Computed values

a Si dangling bond (backed by two Si and one O) near the interface of SiO2 on Si(001) (model 3), 0.7 Å into the Si from interface 2, total charge +1, reaction: Si-H + H in a bond of the channel → bare Si + H2; HSE06 (remark: one path at one site in one model; the H2 is bound to the site; this method missed its lab check); ΔEIS relative to a lone neutral dangling bond, H2 gas and a hole at Ev of Si: -0.47 eV; energy of the transition state with respect to a lone neutral dangling bond, a free H2 molecule and a hole at the Si VBM: 0.64 eV; product-state energy referenced to the neutral dangling bond alone, gaseous H2 and a hole at the valence band edge of Si: -0.09 eV